formula	system	theory	remark	result
Se1 Sn1	thin film exposing the (110) face, approximately 8 Å thick, with Te on the outermost Se sites	HSE03	-	theoretical VBM–CBM gap 0.0 eV
Al1 Cl6 Co1	neutral vacant Al site (Va(Al)) in a sheet, 32 atoms per supercell	HISS	doubtful: the cells may be in different spin or electronic states, so their differences needn't come from the stated change	electron affinity (EA) 7.5 eV